{"formula": "MgLa3O", "sg": "Pm-3m", "xc": "PET-OMAD-S (machine-learned potential)", "longitudinal sound speed in the polycrystalline material [km s⁻¹]": 3.638, "v_t (polycrystal) [km s⁻¹]": 1.706, "Θ_D (elastic) [K]": 192.0}